[r2SCAN] Mg3Bi2 intermetallic, film, in (0001) orientation,, ~14 Å thick, outermost Bi replaced by Sb: ionization potential = 5.57 eV
[LDA] GaAs (gallium arsenide) [P42/mnm], (100) face, film 10.4 angstroms in thickness: ionization potential = 5.09 eV [observed: GaAs (F-43m): ionisation energy 5.4 eV (single crystal, (100) face, 298 K, photoemission yield spectroscopy)]
[r2SCAN] CaAl2Te4, (100) film, about 12 Å thick (on the ordered crystal's own axes): ionization potential = 5.94 eV
[r²SCAN+rVV10] Sr3PbTe4 (strontium lead telluride) [P4/mmm], (110) face, film 9.8 angstroms in thickness: ionization potential = 4.65 eV
[r2SCAN] YCuOSe [P4/nmm], (100) surface, 7.7 Å film: ionization potential = 3.66 eV
[EV93] ZnCN2 [I-42d], (110) surface, 15.5 Å film: ionization potential = 5.63 eV
[PBEsol] Cd3O2Cl2 (001) surface [P21/c], film 8.9 angstroms in thickness: ionization potential = 6.50 eV
[r²SCAN+D4] AgCdAlTe3 (silver cadmium aluminum telluride) [Cm], (010) face, film 4.4 angstroms in thickness: ionization potential = 5.45 eV
[PBEsol] vacancy-ordered double perovskite ZrRb2Cl6 (111) surface, film 17.5 angstroms in thickness: ionization potential = 6.89 eV
[HSE06] Cd2ZnS3 (cadmium zinc sulfide) [Pmn21], (100) face, film 8.0 angstroms in thickness: ionization potential = 6.67 eV
[PBEsol] SnSi2Ge3 (100) surface [C2/m], H-terminated 17.2 Å slab: ionization potential = 4.40 eV
[HISS] InAlSe3, neutral Se vacancy (next to 1 Al) in a sheet, 45-atom cell (remark: doubtful): ionization potential = 6.90 eV
[HSE06] RbCaCl3 (rubidium calcium chloride) [P4/mbm], (101) face, film 8.7 angstroms in thickness: ionization potential = 8.03 eV
[r²SCAN+SOC] LaPtBi [P63mc], (11-20) surface, 4.7 Å film: ionization potential = 3.95 eV
[PBEsol] CdCu2SiS2Se2 (110) surface [Fmm2], film 5.5 angstroms in thickness: ionization potential = 5.78 eV
[MGGAC] scheelite YLiF4 (001) surface, film 10.7 angstroms in thickness: ionization potential = 9.46 eV